DFT results

formula & space group & method & remark & computed energy band gap [eV] \\
\hline
Nd$_2$CrN$_3$S & P4/nmm & DFT (r2SCAN) & 4f levels left out & 0.00 \\
Na2CdHfF8 & I-4 & hybrid DFT (HSE06) & - & 7.55 \\
Zn$_{4}$KAs$_{3}$ & P4/mmm & hybrid DFT (HSE06) & - & 0.80 \\
RbS & P$\bar{6}$2m & hybrid DFT (HSE06) & - & 2.67 \\
Cs$_3$FeCl$_5$ & Cmcm & r2SCAN+U & - & 3.32 \\
Na$_4$Ti$_5$O$_{12}$ & P$\bar{3}$ & hybrid DFT (HSE06) & - & 4.21 \\
Pb$_2$La$_2$O$_7$ & Cmc2$_1$ & DFT (r2SCAN) & - & 1.10 \\
BaI2 & Pnma & hybrid DFT (HSE06) & - & 4.80 \\
CsSrCrF$_5$ & I4/mmm & r2SCAN+U+rVV10 & - & 2.05 \\
Rb2(OH)Br & P21/m & hybrid DFT (HSE06) & - & 5.05 \\
Ba$_6$Ho$_3$AlO$_{12}$ & P2/c & hybrid DFT (HSE06) & 4f levels left out & 4.75 \\
Sr2ZrF8 & I-42m & DFT (r2SCAN) & - & 7.25 \\